Simulation summary

Li2InBiCl6 (R-3, rhombohedral) by SevenNet-l3i5 (machine-learned potential) → formation energy -1.33 eV/atom